Computed values

Crystal & System & Theory & Shortest O–Ru bond length between adsorbate and surface [Å] & Intramolecular O–C bond length of the adsorbed species [Å] & Intramolecular C–H bond length of the adsorbed species [Å] \\
\hline
HCOO adsorbed on Ru(10-15) precovered with 1.2 dmpd per nm² & 1.69 nm² cell, dmpd: 2,4-dimethylpentadienyl & rev-vdW-DF2 & 2.09 & 1.27 & 1.11 \\